Computed values

Gd-doped m-ZrO2 (P21/c), 6.25 cat% Gd, with 1.56% compensating O vacancies, -1% biaxial strain relative to the polar phase's (001) plane, lowest-energy orientation for this phase, one Zr30Gd2O63 SQS cell; DFT (LDA) (remark: not checked against measurements); ΔE vs. polar Pca21 film -12.1 meV per formula unit
Pca2₁ HfO2 with Y on 3.12% and Ta on 3.12% of the cation sites, fully relaxed at zero stress, one Hf30YTaO64 special quasirandom structure, uniform switching path that exchanges the polar and spacer layers; DFT (LDA) (remark: not checked against measurements); ΔE between final and initial polarization states, E_final − E_initial, with dopants kept on their original sites 0.0 meV per formula unit; ferroelectric polarization Ps along c, half of the total reversal 2P_s 56.6 μC/cm2
gas-phase dissociative electron attachment e⁻ + Ti(tBu)Cl3 → TiCl3⁻ + tBu; B2GP-PLYP-D3(BJ)//ωB97X-D3(BJ) (remark: not checked against measurements); 0 K thermochemical limit for the reaction 0.19 eV
antipolar o-ZrO2 (100) film (Pbca, freestanding, 6 cation layers thick), Miller indices referred to a 10.1 × 5.3 × 5.1 Å cell, 3 H2O adsorbed per 27 Å² surface cell on each side; LDA on r²SCAN+rVV10 geometries (remark: not checked against measurements; some molecules are loosely bound and turn easily; sensitive to the arrangement of H); absolute value of the vacuum-level discontinuity across the film 0.01 eV
α-cristobalite SiO2(101) with 4.9 single silanols per nm², reaction O-Hf(C5H5)(NMe2)2* + H2 → O-HfH(C5H5)(NMe2)* + HNMe2 (co-reactant's ligand exchange; following O-H* + HfCp(NMe2)3 → O-Hf(C5H5)(NMe2)2* + HNMe2; the grafted Hf is bonded to one O of the surface), 1.63 nm² cell; transition-state theory on RPBE//r²SCAN+rVV10 (remark: r2SCAN+rVV10 missed its lab check on barriers; a lower path may exist); lg(r/s⁻¹) per free surface site, gas → TS, 1 Torr, 100 °C -16.0; lg(r/s⁻¹) per free surface site, gas → TS, 1 Torr, 200 °C -11.8; lg(r/s⁻¹) per free surface site, gas → TS, 1 Torr, 300 °C -9.0; lg(r/s⁻¹) per free surface site, gas → TS, 1 Torr, 400 °C -7.1
GeH4 adsorbed on bare W(110), coverage 0.88 per nm², reacted: split into GeH (on W) and 3 × H (on W), 3 Ge-H bonds opened; vdW-DF2; min. d(Ge–W), adsorbate Ge to surface W 2.58 Å
bare monoclinic HfO2(-111), C atom (bonded to 3 H and C) of intact adsorbed EtSH, coverage 0.76 per nm²; HSE06 ΔSCF on r²SCAN+rVV10 geometries (remark: not checked against measurements; at best metastable, as a reacted form is lower); C 1s CLS (reference: C bonded to 3 H and C in gas-phase C2H5SH) -0.67 eV
gas-phase reaction SiCl3(CH2CH2CH3) + cyclo[OSiH2OSiH2] → SiCl2(CH2CH2CH3)(OSiH2OSiH2Cl), second reactant: a molecular model of a siloxane ring of two Si; surface modeled: silica; transition-state theory with Eckart tunneling on r²SCAN-D4//ωB97X-D3(BJ) (remark: not checked against measurements); log₁₀[k∞(100 °C)/(cm³ molec⁻¹ s⁻¹)] -20.6; log₁₀[k∞(200 °C)/(cm³ molec⁻¹ s⁻¹)] -19.5; log₁₀[k∞(300 °C)/(cm³ molec⁻¹ s⁻¹)] -18.8; log₁₀[k∞(400 °C)/(cm³ molec⁻¹ s⁻¹)] -18.3
amorphous oxide with a metal composition of In:Ga:Zn = 1:1:2, Zn atom (neighbours O at 1.83, 1.93 and 2.02 Å; nearest metal Zn at 2.65 Å; 6.43 Å from the defect) at an O vacancy holding one H (charge 0; as H on metal; the missing O was bonded to 1 In, 1 Ga and 2 Zn; nearest metals Zn at 1.9 Å, Ga at 2.0 Å, In at 2.1 Å, Zn at 2.3 Å and Zn at 3.4 Å); LAK on r²SCAN geometries (remark: a learned potential made the glass; it may ionize in a larger cell; this form is never the stable one in HSE06); s contribution to the local spin moment in the PAW sphere 0.003 electrons; p-projected spin density integrated over the atomic PAW sphere 0.007 electrons; net spin of d character in the atom's projector augmented-wave sphere 0.011 electrons
MoO2I2 adsorbed on Mo(111); rev-vdW-DF2 (remark: this method missed its lab check; a bond is so stretched that an adsorbate may be little more than its pieces; some starts fell apart, so it may be short-lived); adsorption energy (negative values indicate binding) -7.29 eV; formation energy ΔEf with respect to solid molybdenum and gaseous HI, H2O and H2 -7.86 eV
aqueous-phase peroxyacetic acid oxidation of the Si-H bond in a Si(GeH3)(SiH3)(OH)-H cluster representing SiGe, reactants plus 3 explicit H2O, etchant conc. 1 M, multistep oxidative route; r²SCAN-D4/SMD//B3LYP-D4 (remark: this method missed its lab check); ΔG‡(25 °C, largest rise from reactants or any earlier minimum) 61.7 kJ mol⁻¹; log10 of the per-bond transition state theory rate in s⁻¹ at 25 °C in 1 M etchant 2.0
TiO2 (rutile phase, 8-f.u. supercell, 1 Ti replaced with Sn), P1 film in (001) orientation, strained +2% along both in-plane directions; r²SCAN+rVV10 (remark: not checked against measurements); effective number of neighbours coordinating tin 6; maximum displacement d_max of Sn from its ideal site 0.01 Å; maximum displacement d_max of O from its ideal site 0.09 Å